Calculated properties

Within r2SCAN meta-GGA, a boron self-interstitial in BN (F-43m) (charge 0, C2v symmetry, local vibrational mode: the 2nd highest of 3, mostly of atoms other than the defect's B) (remark: may lie within the host's longitudinal optical band) is found to have a fraction of the mode's kinetic energy on one N atom 1.27 Å from the defect B atom of 0.43, a modal KE fraction (nearby B, higher value of 2) of 0.22 and a fraction of the mode's kinetic energy on a nearby B atom (smaller contribution of 2 such atoms) of 0.21. Within RPBE//rev-vdW-DF2, *MoOCl<sub>4</sub> → *MoCl<sub>4</sub> + *O on CO*-precovered Mo(110), 10.7 CO* nm⁻² (1.12 nm² of surface per periodic cell) (remark: this method puts whole depositions too far uphill; a pose with a barely broken bond is lower; an adsorbed state may be short-lived; it may split as it lands; a ligand has nearly left the adsorbed molecule) is found to have a ΔE of reaction with adsorbates at infinite separation of 0.66 eV. A recoiling Ga atom in GaP (F-43m) (bonded to 4 P, 144-atom cell at 0 K, kicked along [0.27 -0.77 1], 48° from pointing at a bonded neighbour, on a line that passes 0.9 Å from the Ga atom 3.8 Å ahead, one trajectory after a recoil of 13.1 eV) was studied in r2SCAN molecular dynamics, where its number of surviving Ga vacancies equals 1, its number of surviving P vacancies equals 0.00, its final count of defect atoms (interstitials + shifted atoms + antisites) equals 1, its number of atoms that replaced another atom of the same element equals 0.00 and its final PKA displacement equals 4.6 Å. Within binary-encounter-Bethe (BEB) theory on G0W0 levels//ωB97X-D3(BJ), gaseous Se(NH2)(NEtMe) (name: amido(ethylmethylamido)selenium) (remark: not checked against measurements) is found to have a total electron-impact ionization cross section at 70 eV of 19.0 Å², a total electron-impact ionization cross section at 100 eV of 18.3 Å², a total electron-impact ionization cross section at 200 eV of 14.2 Å², a total electron-impact ionization cross section at 500 eV of 8.23 Å² and a total electron-impact ionization cross section at 1000 eV of 4.96 Å². Within r2SCAN+rVV10//rev-vdW-DF2, CCHCCCHCHCC* dissociation into CCCHCHCC* and CHC* on Rh(100) (remark: the same calculation in rev-vdW-DF2 missed its lab check; the barrier may be too low, as DFT didn't follow the whole path) is found to have an activation barrier relative to the adsorbed reactant of 1.02 eV. Within PBEsol on HSE06 geometries, a substitutional nitrogen atom complexed with a substitutional sulfur atom in diamond (C) (spin-1/2 center with charge 0, near-Cs symmetry) (remark: this charge is never the stable one) is found to have a total spin-up minus spin-down population of the C atoms of 0.77 electrons, a total spin-up minus spin-down population of the N atoms of 0.01 electrons and a total spin-up minus spin-down population of the S atoms of 0.22 electrons. An O atom (of a hydroxyl; neighbours Ga at 1.95 Å (which has 4 O), Zn at 2.05 Å (4 O), Zn at 2.11 Å (4 O); H at 1.021 Å; 1.02 Å from the defect) at an O vacancy holding two H (charge +2; as one H on metal and a hydroxyl; the missing O was bonded to 2 In and 2 Zn; nearest metals In at 2.1 Å, In at 2.1 Å, Zn at 2.2 Å, Zn at 2.5 Å and Ga at 3.4 Å) in non-crystalline InGaZnO<sub>4</sub> formed by cooling at 3 kelvin per picosecond was studied in HSE06 on r2SCAN geometries (remark: such values missed their lab check; a learned potential made the glass), where its C_Q(¹⁷O) equals -2.78 MHz and its quadrupole asymmetry parameter η equals 0.86. The sessile Lomer edge dislocation in Al (Fm-3m) (Burgers vector 1/2⟨110⟩, line along ⟨110⟩, glide plane (001), core structure: compact, dipole array with cores 42 Å apart) was studied in DFT (PBEsol) (remark: not checked against measurements), where its E/L (core + elastic) equals 0.692 eV/Å and its ΔV/L of the dislocation equals 6.8 Å³/Å. An H atom (of a hydroxyl; nearest O at 0.993 and 1.76 Å; its O has In at 2.16 Å (which has 6 O), Zn at 2.21 Å (5 O), In at 2.27 Å (6 O)) at interstitial H (charge -1; as a hydroxyl; nearest metals Zn at 2.4 Å, Ga at 2.4 Å, In at 2.6 Å, In at 2.8 Å and Zn at 3.0 Å) in amorphous In-Ga-Zn-O (In:Ga:Zn = 2:1:3) was studied in r2SCAN meta-GGA (remark: such values missed their lab check, which had only other elements; a learned potential made the glass; metals trap two of the electrons, and in HSE06 such forms are almost never as stable as charge +1), where its ²H quadrupolar coupling constant (C_Q) equals 0.210 MHz and its quadrupole asymmetry parameter η equals 0.06. Within HSE06 hybrid DFT, nitrogen substituting for sulfur in Ge<sub>4</sub>SeS<sub>3</sub> (P-1) (chemically ordered alloy, 2i site, 3 Ge neighbors, mean bond length 2.44 Å) (remark: may be too deep; a lower state may be missing; not checked against measurements) is found to have an acceptor ionization energy (0/−) of 0.15 eV and a (0/−) acceptor level below the conduction band of 1.48 eV. Within r2SCAN+rVV10, a gain peak (mostly the C-H stretch of CH3 bonded to N) in the infrared difference spectrum (after less before, reacting groups only, field normal to the surface, 20 cm-1 line width) of the step Hf(NMe2)4 → Hf(NMe2)3* + NMe2* on bare AlN(10-10) surface with no adsorbates (cell covering 0.9 square nanometres) (remark: not checked against measurements; the product may have lower forms) is found to have an IR intensity gained per cell (single-line equivalent at equal height) of 39 km/mol. Within r2SCAN with a full core hole, an O atom (neighbours Zn at 1.94 Å (which has 4 O), Zn at 2.04 Å (4 O), In at 2.17 Å (6 O), In at 2.45 Å (4 O); 3.85 Å from the defect) at an O vacancy (charge 0; the missing O was bonded to 1 In and 2 Zn; nearest metals Zn at 1.7 Å, In at 1.8 Å, Zn at 2.3 Å, Zn at 3.4 Å and Zn at 3.5 Å) in a-In-Zn-O (cation ratio In:Zn = 1:1) (convolved with a 1 eV broadening function, energies calibrated on the observed peak of ZnO) (remark: such values missed their lab check; a learned potential made the glass; the structure isn't a minimum in HSE06) is found to have a photon energy at which the O K-edge absorption cross section first reaches 0.25 Mb of 531.61 eV, an O K-edge XAS intensity-weighted average energy (IWAE, 528–548 eV) of 538.23 eV and an O K-edge absorption peak energy (single peak) of 533.5 eV. Within transition-state theory on ωB97M-V//r2SCAN+rVV10, the etch step (*N)2GeF2 + HF(g) → (*N)GeF3···*NH (HF adding across the Ge-N back bond; once the site has reacted with 1 HF; Ge in place of the reacting Si atom; the site also has a dative bond to *NH2) on beta-Si<sub>3</sub>N<sub>4</sub> (0001) surface bearing 6.0 NH<sub>2</sub> and 6.0 NH per nm² (simulation cell with a 1.50 nm² cross-section parallel to the surface) (remark: r2SCAN+rVV10 missed its lab check on barriers) is found to have a log10 of the pseudo-first-order rate constant in s⁻¹ per free site, from the gas at 1 Torr and 250 °C of 2.2, a log10 of the pseudo-first-order rate constant in s⁻¹ per free site, from the gas at 1 Torr and 600 °C of 2.1, a base-10 logarithm of the forward rate constant in s⁻¹ at 25 °C, with the adsorbed state as the initial state of 0.6, a base-10 logarithm of the forward rate constant in s⁻¹ at 250 °C, with the adsorbed state as the initial state of 5.6 and a base-10 logarithm of the forward rate constant in s⁻¹ at 600 °C, with the adsorbed state as the initial state of 8.3. Ba/Ta-codoped Hf<sub>0.5</sub>Zr<sub>0.5</sub>O<sub>2</sub> in the antipolar Pbca phase, 6.25 cation% Ba and 12.5 cation% Ta (zero pressure, one Hf<sub>13</sub>Zr<sub>13</sub>Ta<sub>4</sub>Ba<sub>2</sub>O<sub>64</sub> SQS) was studied in DFT (PBEsol) (remark: not checked against measurements), where its shortest pseudocubic lattice parameter equals 5.039 Å, its intermediate edge length of the pseudocubic cell equals 5.091 Å and its long-axis lattice parameter of the pseudocubic cell equals 5.264 Å. Hf<sub>0.5</sub>Zr<sub>0.5</sub>O<sub>2</sub> (polar orthorhombic Pca2₁) doped with Lu on 6.25% of the cation sublattice and charge-balanced by vacancies on 1.56% of O sites ((111) film, 0% biaxial strain, Hf<sub>15</sub>Zr<sub>15</sub>Lu<sub>2</sub>O<sub>63</sub> SQS cell, homogeneous polarization switching with polar and spacer layers interchanged) was studied in DFT (PBEsol) (remark: not checked against measurements), where its barrier height for polarization switching equals 48.0 meV per formula unit, its energy offset of the reversed-polarization state from the starting state, without dopant migration equals 14.4 meV per formula unit and its c-axis spontaneous polarization, half the polarization change on switching equals 49.8 μC/cm². Ir on Al's site in Al7BN8 (Cm) (an ordered alloy, on the 4b site with 4 N neighbours at a mean 1.90 Å) was studied in r2SCAN with HSE06 band edges (remark: such peaks were too low in GaN), where its E<sub>em</sub> (radiative e⁻ capture, initial charge +1) equals 2.17 eV. Within PBEsol on HSE06 geometries, copper substituting for zinc complexed with an oxygen monovacancy in zincite (ZnO) (charge 0, spin 1/2, about Cs symmetry, nucleus: Zn with 4 O at 1.96 to 2.00 Å, 3.19 Å from the atom with the most spin) (remark: this charge is never the stable one; not a gapped ground state in this method; the isotropic part lacks core polarization) is found to have an isotropic hyperfine coupling constant of ⁶⁷Zn of -1.08 MHz and an axial component (A∥ − A<sub>iso</sub>)/2 of the ⁶⁷Zn hyperfine tensor of -0.59 MHz. a CuInP2S6-type monolayer of AgBiP2S6 (relaxed from a polar start, dipole pointing up) was studied in r2SCAN+rVV10 (remark: not checked against measurements; it has no polar well), where its VB edge position at K relative to E<sub>vac</sub> on the upper side equals -6.291 eV and its CBM energy at the K point referenced to the top-surface vacuum level equals -4.063 eV. Within r2SCAN meta-GGA, O interstitial near the amorphous HfO<sub>2</sub>/amorphous InGa<sub>3</sub>Zn<sub>2</sub>O<sub>8</sub> interface (distance to interface 1 = 0.7 Å, in a-HfO<sub>2</sub>, CN(O) = 2 at q = +2, CN(Hf) = 2 and CN(Zn) = 2 at q = -2) (remark: one site in one model; shallow levels aren't counted; includes a wider rearrangement of the stack) is found to have a q(E<sub>F</sub> = E<sub>VBM</sub>), a-InGa<sub>3</sub>Zn<sub>2</sub>O<sub>8</sub> of 2 e and a stable charge q with the Fermi energy at the amorphous InGa<sub>3</sub>Zn<sub>2</sub>O<sub>8</sub> conduction-band edge of -2 e. Within rev-vdW-DF2//r2SCAN+rVV10, the etch step (*O)2SiCl2 + HCl(g) → (*O)SiCl3 + *OH (HCl breaking the Si-O back bond; once the site has reacted with 1 HCl) on α-cristobalite SiO2(101) with 4.9 Cl per nm² (1.63 nm² cell) (remark: not checked against measurements) is found to have a ΔE<sub>ads</sub> prior to reaction (< 0 when bound) of -0.12 eV, a reaction energy ΔE<sub>r</sub> (product relative to isolated reactants) of 0.90 eV and a ΔE<sub>r</sub> for the best of the sites examined (separated reactants to product) of -0.03 eV. Within rev-vdW-DF2, an ordered monolayer of the thiol C11H22S (R-SH → RS* + ½ H2, R = undec-10-enyl) on bare NiAl(110) (4.33 molecules per nm², 1 per cell) (remark: this kind of calculation missed its lab check; such changes were mostly too negative) is found to have a WF shift vs. uncoated substrate of -0.96 eV. gas-phase MoF<sub>5</sub>[N(Si(CH3)3)2] → MoF<sub>5</sub> + N(Si(CH3)3)2 (hmds: bis(trimethylsilyl)amido) was studied in B2GP-PLYP-D3(BJ)//ωB97X-D3(BJ) (remark: not checked against measurements), where its energy required to break the bond at T = 0 K equals 2.89 eV. Within rev-vdW-DF2, tmm adsorbed on Hf/N-terminated HfN(100) (tmm: trimethylenemethane) is found to have a nearest surface Hf distance from adsorbate C of 2.41 Å and a longest C–C bond in the adsorbed species of 1.46 Å. Within LAK ΔSCF on r2SCAN geometries, a Ti atom (bonded to 5 N at 2.00 to 2.17 Å; 2.2 Å from the defect's centre; 4.5 Å into the electrode from the electrode's outer plane) at an N vacancy (4.4 Å into the electrode from the electrode's outer plane) in a stack of monoclinic HfO2(010) between TiN(001) electrodes with 7.5 more O per nm² (remark: atoms' shifts narrowly missed their lab check; one small model of the interface) is found to have a Ti 2p3/2 core-electron binding energy (CEBE) from the Fermi level, with one-line calibration to experiment of 454.97 eV and an E<sub>B</sub>(Ti 2p) − mean E<sub>B</sub>(Ti 2p, defect-free electrode interior) of -0.05 eV. Fluorine substituting for oxygen complexed with fluorine substituting for oxygen in wurtzite BeO (P6<sub>3</sub>mc) (ground-state configuration in each charge state) was studied in DD-r2SCAN (remark: not checked against measurements), where its Ω<sub>rel</sub> for q = -2 with E<sub>F</sub> at the valence-band maximum equals 17.7 Å^3, its Ω<sub>rel</sub> for q = -2 with E<sub>F</sub> at the conduction-band minimum equals 1.4 Å^3, its slope of defect formation energy vs. (001) biaxial tensile strain, charge state -2, Fermi level at VBM equals -450 meV/%, its rate of change of the formation energy with uniaxial-stress tensile strain along [100], q = -2, Fermi energy at the valence band edge, lowest value over orientations equals -246 meV/% and its maximum strain derivative of the defect formation energy over orientations, uniaxial tension along [100], charge state -2, Fermi level at the VBM equals -40 meV/%. Vanadium substituting for tin in tetragonal rutile SnO<sub>2</sub> (total magnetization (μB): 1 for q = 0, 2 for q = -1) was studied in HSE06 hybrid DFT, where its generalized coordinate change ΔQ, charge states 0/-1 equals 1.04 amu^½ Å and its largest atom displacement on changing charge state, 0/-1 equals 0.08 Å. Within r2SCAN-D4/SMD//B3LYP-D4, water-induced In–P bond scission in aqueous In(OH)<sub>2</sub>(H<sub>2</sub>O)-PH<sub>2</sub> (a molecular model of InP) (cluster-continuum, 1 added explicit waters, pure H2O, hydrolysis path) (remark: this method missed its lab check; includes the metal's uptake of water; the metal may hold too few waters) is found to have a ΔG(separated reactants → product complex) at 25 °C of 32.9 kJ/mol. antipolar o-HfO<sub>2</sub> (Pbca) with 6.25% Sc cation substitution compensated by 1.56% vacancies on the O sublattice (in-plane lattice fixed to the polar phase's (111) plane at +2% biaxial strain, most stable orientation of this phase, one Hf<sub>30</sub>Sc<sub>2</sub>O<sub>63</sub> special quasirandom structure) was studied in r2SCAN meta-GGA (remark: not checked against measurements), where its ΔE vs. polar Pca21 film equals 2.8 meV per formula unit. Within r2SCAN meta-GGA, a Ga atom (bonded to 4 O; 3.70 Å from the defect) at an O vacancy holding two H (charge 0; as two H on metals; the missing O was bonded to 3 Ga; nearest metals Ga at 1.9 Å, Ga at 2.3 Å, Ga at 2.7 Å, Ga at 3.0 Å and Ga at 3.3 Å) in a-In-Ga-O (cation ratio In:Ga = 1:2) (remark: such values missed their lab check; a learned potential made the glass; includes a lasting rearrangement of the glass) is found to have a quadrupole interaction constant C_Q of the ⁷¹Ga nucleus of -14.0 MHz and a quadrupole asymmetry parameter η of 0.41. Within HSE06 hybrid DFT, carbon substituting for oxygen complexed with nitrogen substituting for oxygen in HfZrO<sub>4</sub> (Pc) (polar orthorhombic phase, Hf and Zr in alternate (001) planes, charge 0, spin 1/2, on the O site with 2 Hf and 2 Zr at a mean 2.19 Å and the O site with 2 Hf and 2 Zr at a mean 2.19 Å, about C1 symmetry, nucleus: Hf with 6 O at 2.03 to 2.39 Å and 1 C at 2.60 Å, 2.6 Å from the atom with the most spin) (remark: the isotropic part lacks core polarization) is found to have a ¹⁷⁷Hf Fermi contact hyperfine interaction of 33.7 MHz and a ¹⁷⁷Hf dipolar HFC A<sub>dip</sub> (A∥ = A<sub>iso</sub> + 2A_dip) of 6.19 MHz. Within RPBE on r2SCAN geometries, cadmium diffusing by the vacancy mechanism in Nb (Im-3m) (substitutional on the Nb site, paired with V_Nb) (remark: the same calculation in r2SCAN missed its lab check on differences between solutes) is found to have an activation energy of diffusion with equilibrium vacancies of 3.04 eV and a diffusion activation energy at constant vacancy concentration of 0.42 eV. Within r2SCAN meta-GGA, an O atom (bonded to 2 In, 1 Ga and 1 Zn; 3.59 Å from the defect) at interstitial H (charge -1; as H on metal; nearest metals In at 1.9 Å, In at 2.0 Å, In at 2.7 Å, In at 2.9 Å and In at 3.5 Å) in amorphous In-Ga-Zn-O (In:Ga:Zn = 4:1:1) (remark: such values missed their lab check; a learned potential made the glass; usually not the lowest form at this charge) is found to have a C_Q(¹⁷O) of -2.30 MHz and a quadrupole asymmetry parameter η of 0.41.